Compound & Case & Method & Remark & Result \\
\hline
Si(100)-(2×1), with one H on each dimer atom & reaction Si-H* + HfCp2Me2 → Si-Hf(C5H5)2Me* + CH4 (HfCp2Me2 = bis(cyclopentadienyl)dimethylhafnium), 1.18 nm² cell, gas at 10 Pa & transition-state theory on ωB97M-V//r2SCAN+rVV10 & r2SCAN+rVV10 missed its lab check on sticking probabilities & Arrhenius activation energy of the reaction from the adsorbed state at 250 °C 1.18 eV; log10 of the rate constant from the adsorbed state in s⁻¹ at 250 °C 0.0; log10 of the backward rate constant (s⁻¹) at 250 °C -7.7; log10 of the reactive sticking probability at 250 °C -11.9 \\
amorphous Al$_{2}$O$_{3}$ surface with an OH density of 7.2 nm⁻² & reaction C2H5O* + H2 → EtOH + H* at a full inhibitor layer of ethanol (bound by EtOH + OH* → C2H5O* + H2O; 5.4 per nm²), 1.11 nm² cell, gas at 10 Pa & transition-state theory on ωB97M-V//r2SCAN+rVV10 & r2SCAN+rVV10 missed its lab check on layers' densities and losses; one patch of a glass that a learned potential made; the reference surface relaxed to a lower form; the slab has a lower form & Arrhenius activation energy of the reaction from the adsorbed state at 250 °C 1.66 eV; log10 of the rate constant from the adsorbed state in s⁻¹ at 250 °C -4.6; log10 of the backward rate constant (s⁻¹) at 250 °C 12.2; k$_{B}$ T² d ln k$_{des}$/dT for the gaseous product at 250 °C 0.61 eV; log10(k$_{des}$/s⁻¹) of the gaseous product at 250 °C 12.3; log10 of the reactive sticking probability at 250 °C -18.7 \\
amorphous SiO$_{2}$ surface with an OH density of 4.1 nm⁻² & reaction O-H* + MoCl5 → O-MoCl4* + HCl at a full inhibitor layer of butanoic acid (bound by nPrCOOH + OH* → C4H7O2* + H2O; 3.4 per nm²), less one molecule per cell,, 1.45 nm² cell, gas at 10 Pa & transition-state theory on r2SCAN+rVV10 & not checked against measurements; an unconfirmed saddle; one patch of a glass that a learned potential made; the slab has a lower form; with estimated vibrations & Arrhenius activation energy of the reaction from the adsorbed state at 400 °C 0.95 eV; log10 of the attempt frequency for reaction from the adsorbed state in s⁻¹ at 400 °C 13.2; log10 of the rate constant from the adsorbed state in s⁻¹ at 400 °C 6.1; log10 of the reactive sticking probability at 400 °C -3.2 \\
amorphous Si3N4 with 4.3 NH2 and 4.3 NH per nm² & reaction N-H* + HfCpCl3 → N-Hf(C5H5)Cl2* + HCl (HfCpCl3 = trichloro(cyclopentadienyl)hafnium) at a full inhibitor layer of acetylacetone (enol) (bound by Hacac + NH2* → C5H7O2* + NH3; 3.4 per nm²), less one molecule per cell,, 1.16 nm² cell, gas at 10 Pa & transition-state theory on rev-vdW-DF2//r2SCAN+rVV10 & not checked against measurements; from a constrained structure, not a true saddle; its edge-sharing tetrahedra may be unusually reactive; one patch of a glass that a learned potential made; the slab has a lower form; with estimated vibrations & Arrhenius activation energy of the reaction from the adsorbed state at 250 °C 2.31 eV; log10 of the rate constant from the adsorbed state in s⁻¹ at 250 °C -9.1; log10 of the reactive sticking probability at 250 °C -21.2 \\
bare Mo(110) & reaction Hf(NMe2)4 → C8H23HfN4* + H* (by C-H scission; Hf(NMe2)4 = tetrakis(dimethylamido)hafnium) at a full inhibitor layer of trimethoxy(propyl)silane (bound by Si(nPr)(OMe)3 → SiC5H13O2* + CH2O* + ½ H2; 2.0 per nm²), 1.54 nm² cell, gas at 10 Pa & transition-state theory on rev-vdW-DF2//r2SCAN+rVV10 & not checked against measurements; the inhibitors move aside, over an unknown barrier; with estimated vibrations & Arrhenius activation energy of the reaction from the adsorbed state at 250 °C 0.96 eV; log10 of the rate constant from the adsorbed state in s⁻¹ at 250 °C -0.2; log10 of the backward rate constant (s⁻¹) at 250 °C 3.1; log10 of the reactive sticking probability at 250 °C -14.1 \\
bare W(110) & reaction [CH3O3S]* + MoCl5 → Cl* + [CH3O3S]MoCl4* at a full inhibitor layer of methanesulfonic acid (bound by MeSO3H → CH3SO3* + ½ H2; 6.1 per nm²), 1.48 nm² cell, gas at 10 Pa & transition-state theory on optB88-vdW//r2SCAN+rVV10 & not checked against measurements; each molecule is taken to wait as the bound ion; from a constrained structure, not a true saddle; the adsorbed precursor is ionized, so this holds only at about one per cell; with estimated vibrations & Arrhenius activation energy of the reaction from the adsorbed state at 400 °C 4.60 eV; log10 of the rate constant from the adsorbed state in s⁻¹ at 400 °C -23.1 \\
bare Ru(0001) slab & reaction Hf(NMe2)4 → C8H23HfN4* + H* (by C-H scission; Hf(NMe2)4 = tetrakis(dimethylamido)hafnium) at a full inhibitor layer of ethanol (bound by EtOH → C2H5O* + ½ H2; 5.7 per nm²), less one molecule per cell,, 1.57 nm² cell, gas at 10 Pa & transition-state theory on rev-vdW-DF2//r2SCAN+rVV10 & not checked against measurements; an unconfirmed saddle; the inhibitors move aside, over an unknown barrier; with estimated vibrations & Arrhenius activation energy of the reaction from the adsorbed state at 250 °C 0.41 eV; log10 of the rate constant from the adsorbed state in s⁻¹ at 250 °C 4.7; log10 of the backward rate constant (s⁻¹) at 250 °C 7.8; log10 of the reactive sticking probability at 250 °C -12.9 \\
amorphous HfO$_{2}$ surface with an OH density of 6.7 nm⁻² & reaction Hf(NMe2)4 → HfC8H24N4(H)* (in which the surface's O-H bond parts, with what it took from the surface in brackets; Hf(NMe2)4 = tetrakis(dimethylamido)hafnium) at a full inhibitor layer of butylamine (bound by BuNH2 + OH* → C4H10N* + H2O; 4.2 per nm²), 1.19 nm² cell, gas at 10 Pa & transition-state theory on rev-vdW-DF2//r2SCAN+rVV10 & not checked against measurements; an unconfirmed saddle; one patch of a glass that a learned potential made; with estimated vibrations & Arrhenius activation energy of the reaction from the adsorbed state at 250 °C 1.07 eV; log10 of the rate constant from the adsorbed state in s⁻¹ at 250 °C -0.4; log10(forward TOF / s⁻¹) at 250 °C, without the back reaction -13.4 \\
clean TiN(100) & reaction NMe3 → C3H8N* + H* (by C-H scission, on the surface's metal atoms; NMe3 = trimethylamine), 1.16 nm² cell, gas at 10 Pa & transition-state theory on r2SCAN+rVV10 & this method missed its lab check on sticking probabilities & Arrhenius activation energy of the reaction from the adsorbed state at 250 °C 1.73 eV; log10 of the attempt frequency for reaction from the adsorbed state in s⁻¹ at 250 °C 12.5; log10 of the rate constant from the adsorbed state in s⁻¹ at 250 °C -4.2; log10 of the backward rate constant (s⁻¹) at 250 °C 1.8; log10 of the reactive sticking probability at 250 °C -11.5 \\
amorphous MoO$_{3}$ with 4.1 × 10¹⁴ OH/cm² (model of Mo native oxide) & reaction O-H* + MoO2Cl2 → O-MoO2Cl* + HCl at a full inhibitor layer of aniline (bound by aniline + OH* → C6H6N* + H2O; 2.7 per nm²), less one molecule per cell,, 1.46 nm² cell, gas at 10 Pa & transition-state theory on r2SCAN+rVV10 & not checked against measurements; a structure isn't fully relaxed; from a constrained structure, not a true saddle; one patch of a glass that a learned potential made; with estimated vibrations & Arrhenius activation energy of the reaction from the adsorbed state at 400 °C 0.93 eV; log10 of the attempt frequency for reaction from the adsorbed state in s⁻¹ at 400 °C 13.2; log10 of the rate constant from the adsorbed state in s⁻¹ at 400 °C 6.2; log10 of the backward rate constant (s⁻¹) at 400 °C 9.6 \\
amorphous Si$_{2}$N$_{2}$O substrate exposing 1.7 NH$_{2}$, 3.4 OH and 3.4 NH sites per square nanometer & reaction NH2* + BuSH → SBu* + NH3 (BuSH = butanethiol), 1.18 nm² cell, gas at 10 Pa & transition-state theory on ωB97M-V//r2SCAN+rVV10 & r2SCAN+rVV10 missed its lab check on sticking probabilities; its edge-sharing tetrahedra may be unusually reactive; one patch of a glass that a learned potential made; the slab has a lower form & Arrhenius activation energy of the reaction from the adsorbed state at 250 °C 1.21 eV; log10 of the rate constant from the adsorbed state in s⁻¹ at 250 °C -0.2; log10 of the backward rate constant (s⁻¹) at 250 °C 3.3; log10 of the reactive sticking probability at 250 °C -11.3 \\
bare Cu(111) & reaction Hf(NMe2)4 → C8H23HfN4* + H* (by C-H scission; Hf(NMe2)4 = tetrakis(dimethylamido)hafnium) at a full inhibitor layer of CF3COOH (bound by CF3COOH → C2O2F3* + ½ H2; 6.1 per nm²), less one molecule per cell,, 1.48 nm² cell, gas at 10 Pa & transition-state theory on rev-vdW-DF2//r2SCAN+rVV10 & not checked against measurements; with estimated vibrations & Arrhenius activation energy of the reaction from the adsorbed state at 250 °C 0.52 eV; log10 of the rate constant from the adsorbed state in s⁻¹ at 250 °C 8.1; log10 of the backward rate constant (s⁻¹) at 250 °C 3.2; log10 of the reactive sticking probability at 250 °C -7.6 \\